First-principles data

O vacancy in amorphous In–Zn–O with a cation ratio In:Zn of 1:3 (mean over O[2In+1Zn] environments) was studied in r2SCAN (remark: a learned potential made the glass; not checked against measurements), where its ΔE_site relative to the average oxygen site (charge +2) equals -0.06 eV.
Within HSE06 on r²SCAN+rVV10 geometries, monoclinic HfO2 (P21/c) (lattice-matched to the polar phase's (001) plane under 0% biaxial strain, in its own preferred orientation by energy) (remark: not checked against measurements) is found to have a highest occupied electronic level measured from that of the polar Pca2_1 film, with energies lined up at the anions of -0.04 eV and a conduction band minimum relative to that of the polar Pca21 film (aligned at the anions) of -0.39 eV.
Within transition-state theory on rev-vdW-DF2//r²SCAN+rVV10 (no better than guessing on published processes), the initial uptake of MoO2Br2 after the inhibitor acetylacetone (enol) (100 Pa; a full layer wherever it stays) on pristine Mo(110) compared to a-SiO2 with a surface OH density of 4.1 per nm² (at 10 Pa precursor) (remark: this method missed its lab check on sticking probabilities; first steps on ideal surfaces, not a film's selectivity; one patch of a glass that a learned potential made; the limits are for a further step that takes 1 s or no time; the slab has a lower form; this approach missed its lab check on selectivity; uptake on Mo(110) is rough) is found to have a lower bound on the base-10 logarithm of the uptake rate on Mo(110) relative to SiO2 at 250 °C of -6.7, a lower bound on the base-10 logarithm of the uptake rate on Mo(110) relative to SiO2 at 400 °C of -8.1, a lower bound on the base-10 logarithm of the uptake rate on Mo(110) relative to SiO2 at 550 °C of -9.1, an upper limit of log10 of the uptake rate on Mo(110) over that on SiO2 at 250 °C of -0.5, an upper limit of log10 of the uptake rate on Mo(110) over that on SiO2 at 400 °C of -0.3 and an upper limit of log10 of the uptake rate on Mo(110) over that on SiO2 at 550 °C of -0.2.
the gas-phase dissociative ionization e⁻ + CMe2 → CMe⁺ + CH3 + 2 e⁻ was studied in PBE0-D3(BJ)//ωB97X-D3(BJ) (remark: not checked against measurements; a ground state's spin is unsure), where its thermodynamic threshold (T = 0 K) equals 12.08 eV.
The etch step (*Si)2(*SiH)SnF + HF(g) + H2O(g) → (*Si)2SnF2 + *SiH2 + H2O(g) (HF breaking the Sn-Si dimer bond, with H2O as the proton's relay; Sn in place of the reacting Si atom) on Si(100)-(2×1), with one H on each dimer atom (1.18 nm² cell) was studied in transition-state theory on RPBE//r²SCAN+rVV10 (remark: r2SCAN+rVV10 missed its lab check on barriers), where its log10(k/s⁻¹) for barrier crossing from the adsorbed state at 25 °C equals -12.0, its log10(k/s⁻¹) for barrier crossing from the adsorbed state at 250 °C equals -1.6 and its log10(k/s⁻¹) for barrier crossing from the adsorbed state at 600 °C equals 3.8.
Al0.83Sc0.17N (wurtzite, compensated vacancies, cation sites 4.17% vacant, N sites 4.17% vacant) (zero external stress, random alloy modelled by one Al38Sc8N46 SQS) was studied in LDA (remark: the same calculation in r2SCAN+rVV10 missed its lab check), where its ion-clamped dielectric constant perpendicular to c equals 5.15 and its out-of-plane optical dielectric constant (parallel to c) equals 5.29.
Within r2SCAN, a Ga atom (bonded to 4 O; 3.46 Å from the defect) at an O vacancy holding one H (charge +1; as H on metal; the missing O was bonded to 1 Ga and 2 Zn; nearest metals Zn at 1.8 Å, Zn at 2.6 Å, Ga at 3.5 Å, Zn at 3.6 Å and Zn at 3.6 Å) in amorphous-phase InGaZnO4 (remark: such values missed their lab check; a learned potential made the glass; includes a lasting rearrangement of the glass) is found to have a nuclear quadrupole coupling constant C_Q of ⁷¹Ga of 8.0 MHz and an EFG asymmetry parameter η of 0.27.
gaseous MoF3Cl2 (name: dichlorotrifluoromolybdenum) was studied in CCSD(T)//ωB97X-D3(BJ) (remark: not checked against measurements), where its adiabatic ionization potential equals 9.55 eV, its EA_v equals 3.18 eV, its adiabatic electron affinity (AEA) equals 3.71 eV and its vertical electron detachment energy of the anion equals 4.09 eV.
Within a collision-limit estimate on ωB97M(2)//PBE0-D3(BJ), the gas-phase reaction Ni(CO)3(thf) → Ni(CO)3 + THF (thf: tetrahydrofuran) (remark: not checked against measurements) is found to have a log10(k∞,max/s⁻¹) at 200 °C of 9.6, a log10(k∞,max/s⁻¹) at 300 °C of 11.1 and a log10(k∞,max/s⁻¹) at 400 °C of 12.1.
Within RPBE, interstitial N at the Σ3 (111)[1-10] symmetric tilt grain boundary in CsCl-type NiAl (one solute atom per 0.57 nm²) (remark: not checked against measurements) is found to have a solute-induced change in the work of separation per solute atom in the Rice-Wang model, lowest-energy site on either fracture surface (negative = embrittling) of -0.70 eV.
N-decorated O vacancy near the interface of amorphous HfO2 on amorphous InGa3Zn2O8 (distance from interface 2 into the amorphous HfO2: 0.1 Å) was studied in r2SCAN (remark: one site in one model; a metastable level in HSE06; the glass itself may hold the carrier; includes a wider rearrangement of the stack; its depth differs with its charge; the same calculation in HSE06 missed its lab check), where its +4/+3 CTL referenced to the VBM of amorphous InGa3Zn2O8 equals 1.11 eV.
Within rev-vdW-DF2 on r²SCAN+rVV10 geometries, the reaction Al-O + CH3OH → Al-OCH3 + H-O of one molecule with one Al-O bond in vitreous Al2O3 (one bond chosen for a low-lying TS, d(Al–O) = 1.73 Å, ∠Al–O–Al = 127° and 134° from this bond, 4 O on the attacked Al, 3 Al on the leaving O) (remark: barely checked against measurements; a learned potential made the glass; other bonds change too; probably about 0.2 eV too low, to judge by coupled cluster on molecules; the search is unsure in glasses with a metal; includes the molecule's move from another atom, where it may react more easily; the attacked bond doesn't fully break) is found to have a barrier height from the molecule's lowest-energy configuration adjacent to the bond of 0.35 eV.
An Ir atom occupying a Ga lattice site in alpha-gallium nitride (total spin moment of 0 μB in the +2 charge state and 1 μB in the +1 charge state) was studied in r2SCAN (remark: such values missed their lab check), where its full width at half maximum of the emission band at 0 K for electron capture at charge +2 equals 0.39 eV.
Al on Zr's site next to interstitial H in monoclinic ZrO2 (P21/c) (charge -2, C1 symmetry, atom: the defect's Al, with 5 O as neighbours) was studied in r2SCAN, where its Einstein frequency along the stiffest axis (all other atoms fixed) equals 427 cm^-1, its second-highest vibrational wavenumber from the single-atom partial Hessian (all other atoms frozen) equals 390 cm^-1 and its Einstein wavenumber along the softest principal axis (all other atoms fixed) equals 341 cm^-1.
Within HSE06, cation-codoped polar orthorhombic HfO2 containing In (12.5% of cation sites) and Nb (12.5% of cation sites) (at zero stress, single quasirandom Hf24In4Nb4O64 supercell without domain walls, tensor axes: 1 long axis, 3 along P (P = 0 in fluorite)) (remark: not checked against measurements) is found to have a piezoelectric stress coefficient e33 of -1.71 C m⁻², a piezoelectric stress coefficient e31 of -3.25 C m⁻², a piezoelectric stress coefficient e32 of -1.83 C m⁻², a piezoelectric stress coefficient e15 of -0.55 C m⁻² and a piezoelectric stress coefficient e24 of 0.53 C m⁻².
the gas-phase reaction SiH3I → SiH2I + H was studied in a collision-limit estimate on r²SCAN-D4//PBE0-D3(BJ) (remark: not checked against measurements), where its log10(k∞,max/s⁻¹) at 200 °C equals -22.0, its log10(k∞,max/s⁻¹) at 300 °C equals -15.2 and its log10(k∞,max/s⁻¹) at 400 °C equals -10.3.
Measurements on ScN (Fm-3m) find a formation enthalpy of -284.5 kJ/mol (single crystal, 298 K). rock-salt scandium nitride was studied in r²SCAN+rVV10//rev-vdW-DF2 (remark: not checked against measurements; counts from a magnetic state of an element, which rev-vdW-DF2 finds nonmagnetic), where its ΔH_f equals -2.26 eV/atom.
rhodium (211) substrate carrying an adsorbed layer of atomic carbon (surface cell area 1.07 nm²) was studied in r²SCAN+rVV10//rev-vdW-DF2 (remark: a forced packing, past saturation; the slab's lower magnetic state isn't used), where its ΔE_f per adsorbate at 16.9 nm^-2 vs. CH4(g) and H2(g), mean equals 3.17 eV.
Within r²SCAN+rVV10, the reaction Al(C2H5)* + F* + C2H6(g) → Al(C2H5)2* + HF(g) at a top Al atom (originally bonded to 5 F) on 5-coordinate surface site on α-AlF3(01-12) (1.92 nm² surface cell) (remark: not checked against measurements; a state may be metastable) is found to have a reaction energy of the ligand's uptake of 4.11 eV.
A H interstitial defect paired with a vacancy on the As sublattice in cubic gallium arsenide (charge +1, spin 1/2, about Cs symmetry, nucleus: As with 4 Ga at 2.44 to 2.48 Å, 2.48 Å from the atom with the most spin, mean of 2 alike) was studied in DD-PBE0 on HSE06 geometries (remark: this charge is never the stable one), where its ⁷⁵As nuclear quadrupole coupling constant equals 24.5 MHz and its site spin magnetisation (Voronoi-cell integration) equals 0.037 electrons.
A Si atom (bonded to 1 H at 1.67 Å and 4 Si at 2.35 to 2.54 Å; bonded to the added H; 8.8 Å into the Si from the interface) at interstitial H (charge -1; 7.9 Å into the Si from the interface) in a stack of Si4O5N2 on (001)-oriented Si was studied in HSE06 ΔSCF (remark: atoms' shifts narrowly missed their lab check; one small model of the interface; the frozen core made Si's shifts 12% too large in test molecules), where its silicon 2p core-electron binding energy relative to its average inside the Si with the defect absent equals -0.43 eV.
A C atom occupying a B lattice site in zinc-blende boron nitride (q = +1, defect density 1×10²⁰ cm⁻³, without phonon-carrier scattering) was studied in r²SCAN + T-matrix and Boltzmann transport (remark: this method missed its lab check on dopants that give free carriers; the defect's scattering is probably a little low), where its relative reduction in κ_ph (300 K) equals 5.9 % and its defect-induced thermal resistivity at 300 K equals 0.076 m K/kW.
an As atom with a dangling bond and two back bonds to Ga near the boundary between Al2O3 and As-terminated (001) GaAs (0.7 Å into the GaAs from interface 1, the upper As-terminated (001) face of GaAs against Al2O3, total charge +1, reaction: As-H + H in a bond of the channel → bare As + H2) was studied in HSE06 (remark: one path at one site in one model; the bonds that change differ from those named; an end point may not be fully relaxed; more than one step, with one saddle converged; the path dips below its start; the reactants have a lower arrangement; not checked against measurements), where its E_a,fwd equals 0.66 eV.
Within PBE0-D3(BJ)//ωB97X-D3(BJ), the gas-phase dissociative ionization e⁻ + BH3(NHMe2) → BH2(NHMe2)⁺ + H + 2 e⁻ (remark: not checked against measurements) is found to have a thermodynamic threshold (T = 0 K) of 9.53 eV.
Within B3LYP-D4/C-PCM with 12 explicit outer waters, aqueous [SbF5]²⁻ (square pyramidal, singlet) is found to have an average Sb–F bond length of 2.129 Å, a H-bond count with outer waters (solute as donor) of 0.00 and a number of H-bonds accepted by the solute from the outer waters of 7.
Within PBE0-D3(BJ)//ωB97X-D3(BJ), the HfClF3···AlCl2F product complex formed by gas-phase ligand exchange between HfF4 and AlCl3 (multiplicity = 1) (remark: not checked against measurements) is found to have an enthalpy at 298 K with respect to the infinitely separated reactants of -143.9 kJ mol⁻¹.
the second intermediate in the aqueous cleavage of the Si-O bond of Si(OH)2-O in the ring Si(OH)2O(SiH2O)2 (a cluster model of strained SiO2) by HF with H3O⁺ (3 further explicit waters, etchant at 1 mol/L, its parts already together, associative path; at this point: adduct) was studied in B3LYP-D4/C-PCM, where its Si(central)–O(leaving) bond length equals 2.048 Å, its d(Si–F) of the new bond equals 1.669 Å and its angle θ between the newly formed bond and the bond to the leaving group (LG) equals 176 degrees.
Within one-shot HSE06 on r²SCAN+rVV10 orbitals and geometries, a free-standing (100)-cut slab of Pbca TiO2 (brookite) containing 6 layers of metal atoms (indexed with a = 9.2 Å, b = 5.4 Å, c = 5.1 Å, clean slab biaxially strained by -2%) (remark: not checked against measurements) is found to have a surface energy per unit area (mean of both faces, relative to the equally strained crystal) of 1.14 J m-2.
Within PBE0-D3(BJ)//ωB97X-D3(BJ), the gas-phase DEA reaction SnBr2 + e⁻ → SnBr + Br⁻ (remark: not checked against measurements) is found to have a thermodynamic threshold (T = 0 K) of 0.10 eV.
the reaction Cu(acac)2* → Cu(CH3C(O)CHC(CH2)O)(acac)* + H* on Cu(111) (acac: acetylacetonate) was studied in RPBE//rev-vdW-DF2, where its apparent activation energy relative to the gas-phase reactant equals 2.47 eV.
Within r²SCAN+rVV10, a 2-atom iridium cluster adsorbed on the α-cristobalite SiO2(101) surface bearing 2.4 trimethylsiloxy and 2.4 OH groups per nm² (before reaction with the surface) (remark: this method missed its lab check; may include a change of the surface itself; an atom lies within the surface; rests on an intact structure that is metastable against reacting with the surface) is found to have an energy of the heaped or upright form less the flat-lying form of 0.08 eV.
gaseous AuBr (name: gold monobromide) was studied in ωB97M-V//ωB97X-D3(BJ) (remark: not checked against measurements; includes a large, rough spin-orbit shift), where its vertical ionization energy equals 9.67 eV and its adiabatic ionization potential equals 9.66 eV.